At the HSE level, O vacancy near the amorphous HfO2/amorphous Al2O3 interface (with the Fermi level at the a-HfO2 VBM and O2 molecules as reference state, 0.1 Å into a-Al2O3 from interface 1, bonds to 1 aluminum and 2 hafnium) (remark: one site in one model; the defect moves or rebonds away from this site; a lower structure may be missing; not checked against measurements) shows a defect formation energy in charge state +2 of -3.10 eV.
At the rev-vdW-DF2 level, the band of the Si-O stretch of OH bonded to Si (mixed with the bend of OH bonded to Si; motion of the slab's own bonds; 7 modes per cell) at the reacting site before the step O-SiMe3* + Al2Me6 → O-Al2Me5* + SiMe4 (earlier: SiMe3(NMe2) binds at O-H and loses NMe2 as HNMe2) on α-cristobalite SiO2(101) surface with 4.9 single silanol groups per nm² (lateral cell size 1.6 nm²) (remark: such values missed their lab check in r2SCAN+rVV10) shows a harmonic freq. (intensity-weighted avg.) of 896 1/cm.
According to LAK on r2SCAN geometries, an O atom (bonded to 3 In; 3.56 Å from the defect) at interstitial H (charge -1; as H on metal; nearest metals In at 1.8 Å, In at 2.0 Å, Ga at 2.9 Å, In at 3.1 Å and In at 3.3 Å) in amorphous ternary oxide containing indium and gallium in a mole ratio of 3 to 1 (remark: such values missed their lab check; a learned potential made the glass; usually not the lowest form at this charge) has a ¹⁷O quadrupolar coupling constant C_Q of 5.41 MHz.
According to r²SCAN, interstitial Cl in Mo2C (Pbcn) (most stable site, Cl next to 6 Mo and 3 C, host C displaced off the lattice sites) has a minimum Cl-Mo distance of 2.26 angstrom, a minimum Cl-C distance of 2.85 angstrom, a separation between Cl and the nearest non-vacant Mo site of the ideal lattice of 1.67 angstrom and an off-centre distance of Cl from the nearest C vacancy site of 1.8 angstrom.
At the HSE06 on r2SCAN geometries level, an In atom (neighbours O at 2.10, 2.20, 2.21 and 2.22 Å; nearest metal Ga at 3.07 Å; 3.54 Å from the defect) with the most spin in its sphere at interstitial H (charge 0; as a hydroxyl; nearest metals Ga at 2.4 Å, Zn at 2.6 Å, In at 2.7 Å, Ga at 3.2 Å and Zn at 3.2 Å) in a-InGaZnO4 (low density, 4.75 g/cc) (remark: not checked against measurements; a learned potential made the glass; it may ionize in a larger cell; this method's Ga and In couplings were 30 to 70% too small in two measured radicals; the isotropic part lacks core polarization) shows an isotropic hyperfine constant A_iso of ¹¹⁵In of 6527 MHz, a ¹¹⁵In hyperfine coupling tensor principal component (smallest in magnitude) of 6433 MHz, a ¹¹⁵In A-tensor principal value (middle by absolute value) of 6437 MHz and a ¹¹⁵In HFCC (largest-magnitude principal component) of 6712 MHz.
According to r2SCAN with a full core hole, an O atom (of a hydroxyl; neighbours Zn at 1.98 Å (which has 5 O), Zn at 2.05 Å (4 O), In at 2.33 Å (6 O); H at 1.002 Å; 1.0 Å from the defect) at interstitial H (charge +1; as a hydroxyl; nearest metals Zn at 2.2 Å, Zn at 2.4 Å, Zn at 2.5 Å, Ga at 2.5 Å and In at 2.7 Å) in amorphous mixed oxide of indium, gallium and zinc in the atomic proportions 1:1:2 (1 eV broadening, energies calibrated against the measured ZnO peak) (remark: not checked against measurements; a learned potential made the glass) has a maximum cross-section σ_max of the 1st of 2 O K-edge absorption peaks of 1.06 Mb and an O K-edge XAS peak cross-section (peak 2 of 2) of 1.31 Mb.
At the r2SCAN ΔSCF on r2SCAN+rVV10 geometries level, a surface Hf atom (bonded to 6 O, and to F of the adsorbate; 1.8 Å below the adsorbate-free surface's top heavy atom; one of 2 alike) beside intact adsorbed TiF4 on hydroxylated (-111) face of monoclinic-phase HfO2 bearing 2.3 terminal and 2.3 bridging OH groups per square nanometer (surface concentration Γ = 0.76 nm⁻²) (remark: its lab check passed, but had no case like this; its calibration, in a metal, may not carry over; less sure for a transition metal in a compound) shows a Hf 4f7/2 binding energy (referenced to the vacuum level of the adsorbate-free surface, calibrated to one measured line) of 21.52 eV.
According to r2SCAN+rVV10, the reaction OH* + aniline → NHPh* + H2O (surface group's replacement) on hydroxyl-covered (0001) face of hexagonal La2O3 with an areal density of 10.0 OH nm⁻² (1.20 nm² slab cell) (remark: not checked against measurements; a more strongly bound state lies off this path) has a reactant adsorption energy (negative if bound) of -0.94 eV.
According to harmonic transition-state theory on r2SCAN+rVV10//rev-vdW-DF2, *BHCl2 → *BHCl + *Cl over Rh(100) (remark: the same calculation in rev-vdW-DF2 missed its lab check on barriers; further bonds break past the saddle) has a log10(k_f/s⁻¹) at 200 °C of 12.7, a log10(k_f/s⁻¹) at 300 °C of 12.7, a log10(k_f/s⁻¹) at 400 °C of 12.7, a log10 k_b (s⁻¹ per site, unit coverages) at 300 °C of 6.8 and a log10 γ at 300 °C, γ = reaction probability per gas-surface collision of 0.0.
According to r2SCAN with HSE06 band edges, a substitutional B impurity at the O site in tetragonal germanium dioxide (remark: an unsure finite-size correction; such peaks were too low in GaN) has a photoluminescence peak energy for radiative recombination of a conduction-band electron with the defect in charge state +5 of 0.96 eV.
At the HSE level, a substitutional Hf impurity at the Mg site in cubic MgO (magnesium oxide) (#225) (charge +1, spin 1/2, about D4h symmetry, nucleus: O with 6 Mg at 2.08 to 2.11 Å, 4.71 Å from the atom with the most spin, mean of 8 alike) shows an a_iso(¹⁷O) of -1.34 MHz, a ¹⁷O dipolar hyperfine coupling T (A∥ = a_iso + 2T) of -0.21 MHz, a ¹⁷O C_Q of 0.14 MHz, an asymmetry parameter of the electric-field-gradient (EFG) tensor of 0.18 and a spin density integrated over the atom's Voronoi cell of 0.001 electrons.
According to RPBE//rev-vdW-DF2, the reaction ZrCp2Cl2* + AlH3* → ZrCp2Cl* + AlH3Cl* on Al-terminated D023-ZrAl3(110) (remark: this method puts whole depositions too far uphill) has a ΔE of reaction with adsorbates at infinite separation of 0.07 eV.
According to HSE, V_O near the interfaces of a Hf0.5Zr0.5O2/SiO2 bilayer on Si(001) (2.2 Å deep in a-SiO2 on the lower Si(001) face, interface 4, 2 Si neighbours) (remark: one site in one model; one charge is only metastable; a nearby site is lower; a lower state of another sort isn't counted; this method missed its lab check) has a +2/+1 CTL with respect to the VBM of Si of -0.69 eV, a trap level depth E_c − E_t for the +2/+1 transition, relative to E_c of silicon of 1.81 eV, a thermodynamic transition level ε(+2/+1) relative to the valence band maximum of amorphous Hf0.5Zr0.5O2 of 2.60 eV, a depth of the (+2/+1) defect level below the conduction band edge of amorphous Hf0.5Zr0.5O2 of 2.71 eV, a thermodynamic transition level ε(+2/+1) relative to the valence band maximum of amorphous SiO2 of 3.12 eV and a depth of the (+2/+1) defect level below the conduction band edge of amorphous SiO2 of 4.35 eV.
At the BEEF-vdW on rescaled rev-vdW-DF2 geometries level, outward diffusion of O at the Sc-terminated ScSi(010) surface (axes c < a < b, the most weakly bound atom of an adsorbed layer of 5.2 O atoms/nm² (3 per cell), with the others left on the surface, from its most stable site up to 2.15 Å deep to that on the surface) (remark: not checked against measurements) shows an overall energy barrier without zero-point correction of 0.61 eV.
At the r2SCAN+rVV10 level, lanthanum-doped HfO2, monoclinic P21/c polymorph, 6.25% cation-site substitution, 1.56% of O sites vacant as compensation (lattice-matched to the polar phase's (111) plane under +3% biaxial strain, own minimum-energy orientation, cation disorder from a single Hf30La2O63 SQS) shows a mean Bader charge on La atoms of 2.13 e, a mean Bader charge on Hf atoms of 2.72 e and a mean Bader charge on O atoms of -1.36 e.
According to DD-RSH-CAM, a substitutional Cd impurity at the Al site in cubic Al3GaP4 (#215) (chemically ordered alloy) (remark: not converged with the cell's size; this method missed its lab check) has a (0/-1) thermodynamic transition level above the valence band edge of 0.33 eV and a (0/-1) thermodynamic transition level below the conduction band edge of 2.13 eV.